We ran r²SCAN ΔSCF on r²SCAN+rVV10 geometries on a surface Ti atom (bonded to 8 Si, and to Cl of the adsorbate; 0.1 Å above the adsorbate-free surface's top heavy atom; one of 2 alike) beside intact adsorbed MoCl5 on clean C54-TiSi2(001) (coverage 0.64 per nm²) (remark: its lab check passed, but had no case like this; the thin slab distorts; the surface is metastable, as it has a lower form; at best metastable, as a reacted form is lower) and found that its ΔBE_initial(Ti 2p3/2) vs. substrate peak is 1.06 eV.

When amorphous Hf41Si11N48 with one added K atom (relaxed from the largest voids, mean over sites) is calculated with RPBE on r²SCAN geometries (remark: not checked against measurements; a learned potential made the glass), the incorporation energy with respect to bulk K is 2.02 eV.

We ran LDA on a 4-layer stack of GaS in AbbA BaaB AccA CaaC stacking (sites lettered from the bottom, anions in capitals) (remark: not checked against measurements) and found that its computed E_gap is 1.62 eV.

When the reaction GeCl3* → GeCl2* + Cl* (decomposition of an adsorbed fragment; the group's Cl moves to a surface Ge atom that is two bonds from its site, and its Ge atom bonds to a surface Ge atom that is two bonds from its site) at the two atoms of one dimer (Ge-GeCl3 and Ge-Cl) on otherwise unpassivated Ge(001)-(2×1) (2.56 nm² cell) is calculated with r²SCAN+rVV10 (remark: a state with two lone dangling bonds may have a lower, spin-polarized form; other bonds change too), the d(Cl-Ge) of the new bond, product is 2.18 Å and the Ge-Ge internuclear distance across the new bond in the optimized product structure is 2.56 Å.

When the reaction Al-O + H2 → Al-H + H-O of one molecule with one Al-O bond in amorphous HfAl2O5 (at one 1.8 Å bond picked for a low transition state, with the attacked Al bonded to 4 O, and the leaving O to 3 Al at angles of 120° and 131° to the bond) is calculated with PBE0-D3(BJ) on r²SCAN+rVV10 geometries (remark: the same calculation in r2SCAN+rVV10 missed its lab check on reaction energies; a learned potential made the glass; other bonds change too; the search is unsure in glasses with a metal; includes a lasting rearrangement of the glass), the energy of the product minus that of the free molecule plus the empty glass is 0.50 eV.

When calcium- and zirconium-codoped wurtzite GaN, with 16.7% and 16.7% of cation sites occupied, respectively ((0001) film at 0% biaxial strain, one quasi-random Ga32Ca8Zr8N48 cell) is calculated with r²SCAN+rVV10 (remark: not checked against measurements), the √(C33^D/ρ) is 6.63 km s⁻¹.

When atomic N adsorbed on Ir(111) precovered with 7.8 Cl per nm² (1.03 nm² cell) is calculated with r²SCAN+rVV10//rev-vdW-DF2 (remark: the same calculation in rev-vdW-DF2 missed its lab check on clean surfaces; the layer rearranges into a higher form than its reference, and a lower one may exist; the search may have missed a lower arrangement of the layer), the formation energy relative to NH3(g) and H2(g) is 1.63 eV and the change in adsorbate binding energy from the clean surface (positive = weakened, negative = strengthened) is 1.10 eV.

We ran PBEsol on r²SCAN geometries on Fe on Ti's site in Ti5Si3 (P63/mcm) (the lowest of the inequivalent sites) (remark: not checked against measurements) and found that its heat of solution of iron (references: bulk Fe and bulk Ti) is 0.61 eV.

We ran HSE on O_i near the m-HfO2(001)/a-SiO2 interface (2.3 Å into the monoclinic HfO2 from interface 2, bonded to 3 Hf at charge 0, bonded to 3 Hf at charge -2) (remark: one site in one model; the defect moves or rebonds away from this site; its depth differs with its charge; this method missed its lab check) and found that its U_eff (q = -1) is -0.33 eV.

We ran detailed balance with unit sticking on rev-vdW-DF2 on NiI2 adsorbed on Ni/Si-terminated NiSi(010) (axes b < a < c) (remark: this method missed its lab check on binding energies) and found that its log10 k_des (s⁻¹) at 200 °C is -28.8, its log10 k_des (s⁻¹) at 300 °C is -20.7 and its log10 k_des (s⁻¹) at 400 °C is -15.1.

When [WOCl2(OH)3]2- in aqueous media (octahedral, doublet) is calculated with B3LYP-D4/C-PCM with 12 explicit outer waters, the av. W–Cl bond distance is 2.572 Å, the W–oxo bond length (avg.) is 1.752 Å, the d_avg(W–OH) is 2.003 Å, the hydrogen-bond number NHB (donor: solute, acceptor: outer waters) is 2 and the hydrogen-bond number NHB (donor: outer waters, acceptor: solute) is 10.

We ran RPBE//r²SCAN+rVV10 on the reaction Ge(hfac)3* + Hhfac(g) → Ge(hfac)4* + H* (on O) at a top Ge atom (originally bonded to 5 O) on bare rutile-phase GeO2(110) slab (1.43 nm² cell) (remark: not checked against measurements; a state may be metastable; crowded by its periodic images; sensitive to the slab's thickness) and found that its reaction energy of the ligand uptake step is 0.62 eV.

We ran r²SCAN on the complex formed by substitutional B on the Be site and the H interstitial in wurtzite BeO (P63mc) (charge 0, Cs symmetry) and found that its H–B bond length at the defect is 1.141 Å and its total spin moment m_spin is 0 μ_B.

We ran B3LYP-D4/C-PCM on the first intermediate in the aqueous cleavage of the Si-Si bond of SiH3-SiH3 (a cluster model of silicon) by OH⁻ (2 further explicit waters, etchant at 1 mol/L, associative path; at this point: adduct) and found that its Si-Si bond distance (bond to the leaving group) is 2.353 Å, its new Si–O bond length is 1.906 Å and its ∠(new ligand–central atom–leaving group) is 91 degrees.

When rs-CaO (16-f.u. supercell, 4 Ca replaced with Ba) (one quasi-random cell, stress-free, space group P1, pseudocubic axes a ≤ b ≤ c, single domain at 0 K and fixed strain) is calculated with GGA-PBEsol (remark: not checked against measurements), the effective dielectric constant along the a axis over a ±1 MV/cm field range is 27.2, the polarization change ΔP along a under 1 MV/cm applied in the dielectrically stiffer sense is 2.29 μC/cm², the capacitive energy density at an a-axis electric field of 1 MV/cm with the stiffer polarity is 1.14 J/cm³, the induced polarization along the a axis at 1 MV/cm for the softer field polarity is 2.35 μC/cm² and the dielectric energy density under 1 MV/cm applied in the more polarizable sense along a is 1.17 J/cm³.

We ran r²SCAN with HSE06 band edges on substitutional P on the O site in cubic TiSrO3 (in the growth that favours it most, with chemical potentials relative to the elements of -0.27 eV for P and -4.2 eV for O) (remark: an unsure finite-size correction; not checked against measurements) and found that its formation energy E_f of the defect with charge +7 for a Fermi level at the top of the valence band is -14.11 eV and its defect formation energy at mid-gap is -2.45 eV.

We ran LAK on r²SCAN geometries on Mn-doped β-Ga2O3 (C2/m, 8.33% of Ga sites substituted, 3.2×10²¹ cm⁻³) (periodic array of neutral dopants, site beside 6 O, at the undoped r2SCAN lattice, site symmetry m, no spin-orbit coupling) (remark: not checked against measurements; another form is close in energy, and other methods may prefer it) and found that its computed mean energy of the lowest majority-spin Mn d level in the gap above the valence band edge is 1.71 eV, its computed bottom of the lowest majority-spin Mn d level in the gap (above the valence band edge) is 1.54 eV, its computed top of the lowest majority-spin Mn d-derived in-gap level above the valence band maximum is 1.89 eV, its occupancy of the lowest-energy majority-spin Mn d level within the gap is 100 % and its share on Mn of the lowest majority-spin Mn d level in the gap is 59 %.

When the complex formed by substitutional Al on the La site and interstitial O in hexagonal La2O3 (P-3m1) (charge +1, spin 1/2, about C1 symmetry) is calculated with r²SCAN on HSE06 geometries, the integrated spin density summed over all Al sites is -0.01 electrons, the integrated spin density summed over all La sites is 0.00 electrons and the integrated spin density summed over all O sites is 1.01 electrons.

When the complex formed by a substitutional As atom and a substitutional N atom in C (Fd-3m) (charge +1, spin 1/2, about Cs symmetry) is calculated with PBEsol on HSE06 geometries, the integrated spin density summed over all As sites is 0.01 electrons, the integrated spin density summed over all C sites is 0.82 electrons and the integrated spin density summed over all N sites is 0.17 electrons.

When substitutional vanadium on the Sn site in rutile SnO2 (charge 0, spin 1/2, about D2h symmetry, nucleus: O with 3 Sn at 2.05 to 2.07 Å, 3.8 Å from the atom with the most spin, mean of 4 alike) is calculated with r²SCAN on HSE06 geometries, the quadrupolar coupling constant χ of oxygen-17 is 6.33 MHz and the N↑ − N↓ in the atom's Voronoi cell is 0.003 electrons.

When cleavage on the (211) plane of Rh (Fm-3m) (cut between atomic planes 0.78 Å apart) is calculated with r²SCAN (remark: r2SCAN probably overstates the clean faces' magnetism), the cleavage stress σ at an opening of 1.05 Å (unrelaxed) is 25.8 GPa, the cleavage stress σ at an opening of 1.4 Å (unrelaxed) is 19.2 GPa, the cleavage stress σ at an opening of 1.9 Å (unrelaxed) is 11.7 GPa, the cleavage stress σ at an opening of 2.6 Å (unrelaxed) is 5.26 GPa and the cleavage stress σ at an opening of 3.6 Å (unrelaxed) is 1.37 GPa.

We ran RPBE//r²SCAN+rVV10 on the ligand transfer F* + AlCl(CH3)2 → Cl* + AlF(CH3)2, which hands Cl to a top Hf atom (originally bonded to 6 F) on amorphous HfOF2 (1.39 nm² cell) (remark: r2SCAN+rVV10 missed its lab check on barriers; a lower path may exist; one site of one small amorphous model; the barrier may be largely the molecule's release from another site) and found that its Ea from the adsorbed state is 0.73 eV, its transition-state energy vs. reactants at infinite separation is 0.28 eV, its reverse activation energy from the adsorbed products is 0.79 eV and its highest overall barrier between any state and a later state, with the desorption step counted is 0.73 eV.

When the gas-phase dissociation Se(NEt2)(OH) → Se(NEt2) + OH is calculated with PBE0-D3(BJ)//ωB97X-D3(BJ) (remark: not checked against measurements), the dissociation energy at 0 K is 2.47 eV.

We ran r²SCAN on an O atom (of a hydroxyl; neighbours Zn at 2.05 Å (which has 4 O), In at 2.23 Å (6 O), In at 2.27 Å (4 O); H at 0.974 Å; 0.97 Å from the defect) at interstitial H (charge -1; as a hydroxyl; nearest metals In at 2.6 Å, Zn at 2.7 Å, In at 2.7 Å, Zn at 2.9 Å and Zn at 2.9 Å) in amorphous In-Zn oxide (In:Zn = 1:3) (remark: not checked against measurements; a learned potential made the glass; it may ionize in a larger cell; metals trap two of the electrons, and in HSE06 such forms are almost never as stable as charge +1; includes a lasting rearrangement of the glass; without the cell's charged background, about 0.2 eV higher per unit of positive charge; with the core hole its sign may differ) and found that its initial-state chemical shift of the O 1s binding energy from its mean in the defect-free film is 0.73 eV and its defect-induced initial-state shift in the O 1s binding energy of the same atom is 1.05 eV.

When InPd2 (Pnma) is calculated with GGA-PBEsol (remark: not checked against measurements), the electron-phonon mass enhancement parameter λ is 0.239, the λtr along the a axis is 0.261, the electron–phonon transport coupling parameter λtr for current along b is 0.231, the λtr along the c axis is 0.249 and the ω_log is 11.5 meV.

We ran r²SCAN on r²SCAN+rVV10 geometries on an Al atom (in AlCl; bonded to Cl, and to 3 O of the surface) of the adsorbed product of the step O-H* + O-AlMeCl* → (O)2AlCl* + CH4 (earlier: AlMe2Cl monomer binds at O-H and loses Me as CH4) on OH-terminated amorphous Ta2O5 (4.7 OH nm⁻²) (coverage 0.79 per nm²) (remark: one small patch, and a learned potential made the glass; the surface is metastable, as it has a lower form; the product may have lower forms) and found that its Al Bader charge (ground state) is 2.45 e, its final-state Bader charge of Al, including the core-hole charge is 2.84 e and its core-hole-induced increase in the adsorbate's Bader electron count (overestimates CT) is 0.40.

We ran r²SCAN-D4//ωB97X-D3(BJ) on the gas-phase dissociative ionization e⁻ + YCl2(SMe) → YCl2 + SMe⁺ (rearranged) + 2 e⁻ (remark: not checked against measurements) and found that its thermochemical threshold at 0 K is 11.68 eV.

When the band of the Si-C stretch of CH3 bonded to Si (the lower in wavenumber of 2 such; one mode per cell) at the reacting site after the step SiMe3* → SiMe2* + Me* (earlier: SiMe3(NMe2) dissociates at its bond to NMe2) on bare Ru(0001) (1.0 nm² cell) is calculated with r²SCAN+rVV10 (remark: not checked against measurements; the product may have lower forms), the integrated IR absorption intensity per cell, polarised along the surface normal is 1.2 km/mol.

We ran rev-vdW-DF2 on the elementary step SiF3I* + * → SiF2I* + F* on Mo5Si3(110) with Si termination (remark: the saddle is mainly another motion than the bond's breaking) and found that its r(Si···F) of the scissile bond in the transition structure is 1.63 Å, its abs(ν_imag) at the TS, rigid slab is 115 1/cm, its q_ads(TS), net Bader charge is -0.40 e and its ZPE difference between transition state and initial state is -0.03 eV.

When Al(CH3)3* dissociation to Al(CH3)2* + CH3* on Rh-precovered RhAl(110) (Al/Rh termination, 15.8 Rh adatoms nm⁻²) (1.01 nm² cell) is calculated with harmonic transition-state theory on rev-vdW-DF2 (remark: this method missed its lab check on clean surfaces' barriers; an adsorbed state may be short-lived; only an estimate, as no saddle converged; further bonds break past the saddle), the log10 of the reverse rate constant in s⁻¹ at 300 °C, per site at unit coverages is 10.7.

We ran LAK on r²SCAN geometries on InAlP2 (P-4m2) with Be on 12.5% of the In sites (1.4×10²¹ cm⁻³) (ordered alloy, periodic array of neutral dopants, at the undoped r2SCAN lattice, no spin-orbit coupling) (remark: not checked against measurements) and found that its VBM energy of the doped crystal relative to the pristine VBM, after alignment at the host cores is 0.093 eV, its spectral weight retained by the valence band edge is 96 %, its Be contribution to the valence band maximum is 1.1 %, its doping-induced conduction band edge shift (aligned at the host cores) is 0.109 eV, its unfolded spectral weight of the conduction band minimum is 98 % and its percentage contribution of beryllium to the conduction band minimum (CBM) is 2.5 %.

We ran rev-vdW-DF2 on an isolated Ag atom on the clean (101) surface of anatase-phase TiO2 (remark: the same calculation in r2SCAN+rVV10 missed its lab check on barriers) and found that its lowest hopping diffusion barrier is 0.618 eV.